Formula, System, Functional, Remark, Result
a free-standing (100) film of 6 cation layers cut from polar orthorhombic (Pca21) HfO2, "polar axis c, 1×2 cell, bare, doped with 1 Nb for Hf and 1 N for O per 51 Å² cell, dopants in the middle layers", one-shot HSE06 on r2SCAN+rVV10 orbitals and geometries, not checked against measurements; the doped film is only metastable, solution energy of niobium for host + monoclinic NbON → Nb-doped host + monoclinic HfO2 0.516 eV per Nb
a free-standing (101) film of 6 cation layers cut from tetragonal (P42/nmc) ZrO2, "indexed on a 3.6 × 3.6 × 5.2 Å cell, bare, doped with 1 Nb for Zr and 1 N for O per 45 Å² cell, dopants in the middle layers", r2SCAN+rVV10, not checked against measurements, solution energy of niobium for host + monoclinic NbON → Nb-doped host + monoclinic ZrO2 0.583 eV per Nb; magnitude of the change in the vacuum-level step ΔE_vac due to doping 0.07 eV